Simulation summary

bare W(110) versus hydroxylated hexagonal La2O3(0001), with 10.0 OH per nm², initial uptake of tetrakis(dimethylamido)hafnium with no inhibitor, precursor supplied at 10 Pa | transition-state theory on rev-vdW-DF2//r2SCAN+rVV10 (no better than guessing on published processes) (remark: this method missed its lab check on sticking probabilities; first steps on ideal surfaces, not a film's selectivity; the slab has a lower form; this approach missed its lab check on selectivity; uptake on W(110) may be too high) | log10(R_W(110)/R_La2O3) for uptake at 150 °C 0.0 | log10(R_W(110)/R_La2O3) for uptake at 250 °C 0.1 | log10(R_W(110)/R_La2O3) for uptake at 350 °C 1.4